Crystal & Symmetry & observed & Theory & Result \\
\hline
anatase-type ZrO$_2$ & - & ZrO2 (phase not stated): electronic permittivity = 4.8 (refractive index squared), refractive index = 2.2 (average index), size of the birefringence = 0.07 & PBEsol & wavenumber of the lowest-lying optical phonon at the Brillouin zone centre (negative if imaginary) 126.9 cm^-1; average electronic part of the relative permittivity 4.477; polarization-averaged long-wavelength refractive index 2.116; refractive index difference n$_e$ − n$_o$ -0.048 \\
orthorhombic ZnCdSeTe & Pmm2 & - & PBEsol & volume per atom 27.8 Å³ per atom \\